Compound  System  Theory  Remark  Result
interstitial nitrogen just below the aluminum-terminated (110) surface of Al3Ta  1.4 N/nm², most stable site at a depth of 2.15–5 Å  r2SCAN+rVV10 on rescaled rev-vdW-DF2 geometries  the same calculation in rev-vdW-DF2 missed its lab check on pure metals  ΔE_abs for NH3(g) → N(abs) + 3/2 H2(g) (negative if exothermic) 1.37 eV; energy with respect to surface-adsorbed N 1.26 eV
interstitial fluorine just below the silicon-terminated (011) surface of IrSi  cell axes with b < a < c, 1.3 F/nm², most stable site 2.15–4.3 Å below the surface  BEEF-vdW on rescaled rev-vdW-DF2 geometries  the same calculation in rev-vdW-DF2 missed its lab check on pure metals; a whole plane shifted sideways, so it may depend on the slab's size  reaction energy for HF(g) → F(absorbed) + ½ H2(g) (negative if exothermic) 3.10 eV; energy with respect to surface-adsorbed F 4.76 eV
C incorporated interstitially just under the mixed Si–Ti termination of TiSi(210)  axes b < c < a, 1.0 C atoms/nm², most stable site up to 2.15 Å deep  BEEF-vdW on rescaled rev-vdW-DF2 geometries  the same calculation in rev-vdW-DF2 missed its lab check on pure metals; a host atom moved far off its site  ΔE_abs of C vs. gas-phase CH4 − 2 H2 (negative = exothermic) 2.07 eV; energy with respect to surface-adsorbed C -0.28 eV
interstitial P in the Mo(110) subsurface  1.8 P/nm², most stable site at depth ≤ 2.15 Å  BEEF-vdW on rescaled rev-vdW-DF2 geometries  the same calculation in rev-vdW-DF2 missed its lab check on pure metals; metastable, as a structure with a displaced host atom lies over 1 eV lower  ΔE_abs for PH3(g) → P(abs) + 3/2 H2(g) (negative if exothermic) 3.96 eV; energy with respect to surface-adsorbed P 6.30 eV
B in a subsurface interstice of the Mo/Si-terminated tetragonal MoSi2(110) slab  1.9 B/nm², most stable site at a depth of 2.15–4.3 Å  RPBE on rescaled rev-vdW-DF2 geometries  the same calculation in rev-vdW-DF2 missed its lab check on pure metals  ΔE_abs for BH3(g) → B(abs) + 3/2 H2(g) (negative if exothermic) 0.69 eV; energy with respect to surface-adsorbed B 0.83 eV
subsurface interstitial O in stepped Ir(211)  1.4 O/nm², most stable site at a depth of 2.15–4.3 Å  BEEF-vdW on rescaled rev-vdW-DF2 geometries  the same calculation in rev-vdW-DF2 missed its lab check on pure metals  absorption energy (μ_O = E(H2O) − E(H2), gas-phase references, exothermic negative) 4.51 eV; energy with respect to surface-adsorbed O 4.59 eV
subsurface interstitial B in stepped Ru(10-15)  1.0 B/nm², most stable site at depth ≤ 2.15 Å  BEEF-vdW on rescaled rev-vdW-DF2 geometries  the same calculation in rev-vdW-DF2 missed its lab check on pure metals  ΔE_abs for BH3(g) → B(abs) + 3/2 H2(g) (negative if exothermic) -0.72 eV; energy with respect to surface-adsorbed B 0.86 eV
interstitial chlorine just below the silicon-terminated (10-12) surface of NbSi2  1.0 Cl/nm², most stable site at a depth of 2.15–4.3 Å  rev-vdW-DF2  this method missed its lab check on pure metals; metastable, as a structure with a displaced host atom lies over 1 eV lower  reaction energy for HCl(g) → Cl(absorbed) + ½ H2(g) (negative if exothermic) 5.89 eV
S incorporated interstitially just under the mixed Si–Ti termination of Ti5Si3(0001)  2.1 S/nm², most stable site at depth ≤ 2.15 Å  BEEF-vdW on rescaled rev-vdW-DF2 geometries  the same calculation in rev-vdW-DF2 missed its lab check on pure metals  absorption energy (μ_S = E(H2S) − E(H2), gas-phase references, exothermic negative) -2.58 eV; energy with respect to surface-adsorbed S 0.42 eV
interstitial sulfur just below the scandium-terminated (010) surface of ScSi  b > a > c, S at 1.7 atoms nm⁻², most stable shallow subsurface site (≤ 2.15 Å)  rev-vdW-DF2  this method missed its lab check on pure metals; run without spin, though it may be magnetic; metastable, as a structure with a displaced host atom lies over 1 eV lower  absorption energy (μ_S = E(H2S) − E(H2), gas-phase references, exothermic negative) 1.49 eV; energy with respect to surface-adsorbed S 3.76 eV
subsurface interstitial B under the N-terminated ε-TaN(10-11) surface  1.2 B atoms/nm², most stable site up to 2.15 Å deep  r2SCAN+rVV10 on rescaled rev-vdW-DF2 geometries  the same calculation in rev-vdW-DF2 missed its lab check on pure metals; metastable, as a structure with a displaced host atom lies over 1 eV lower  ΔE_abs for BH3(g) → B(abs) + 3/2 H2(g) (negative if exothermic) 1.56 eV; energy with respect to surface-adsorbed B 1.92 eV
interstitial Si in the Rh(110) subsurface  1.6 Si/nm², most stable site at a depth of 2.15–4.3 Å  BEEF-vdW on rescaled rev-vdW-DF2 geometries  the same calculation in rev-vdW-DF2 missed its lab check on pure metals; metastable, as a structure with a displaced host atom lies over 1 eV lower  absorption energy (Si taken from solid Si, negative if exothermic) 1.43 eV; energy with respect to surface-adsorbed Si 3.18 eV
subsurface interstitial N under the Co/Si-terminated CoSi(100) surface  1.3 N atoms/nm², most stable site up to 2.15 Å deep  RPBE on rescaled rev-vdW-DF2 geometries  the same calculation in rev-vdW-DF2 missed its lab check on pure metals; the clean slab may be magnetic  ΔE_abs for NH3(g) → N(abs) + 3/2 H2(g) (negative if exothermic) 2.87 eV
subsurface interstitial N under the Al-terminated Al3Ti(110) surface  1.4 N atoms/nm², most stable site up to 2.15 Å deep  rev-vdW-DF2  this method missed its lab check on pure metals  ΔE_abs for NH3(g) → N(abs) + 3/2 H2(g) (negative if exothermic) -0.61 eV; energy with respect to surface-adsorbed N -0.06 eV
interstitial B in the Cu(110) subsurface  1.8 B/nm², most stable site at a depth of 2.15–4.3 Å  r2SCAN+rVV10 on rescaled rev-vdW-DF2 geometries  the same calculation in rev-vdW-DF2 missed its lab check on pure metals  ΔE_abs for BH3(g) → B(abs) + 3/2 H2(g) (negative if exothermic) 0.75 eV; energy with respect to surface-adsorbed B 0.72 eV
B in a subsurface interstitial site below the Si-terminated (011) face of RhSi in the MnP structure  cell axes with b < a < c, 1.3 B/nm², most stable site 2.15–4.3 Å below the surface  BEEF-vdW on rescaled rev-vdW-DF2 geometries  the same calculation in rev-vdW-DF2 missed its lab check on pure metals  ΔE_abs for BH3(g) → B(abs) + 3/2 H2(g) (negative if exothermic) 0.33 eV; energy with respect to surface-adsorbed B 0.14 eV